DFT results

Calculations on Rh2PtAl3 (space group P4/mmm, No. 123) with r2SCAN meta-GGA yield a heat of formation of -1.09 eV atom⁻¹.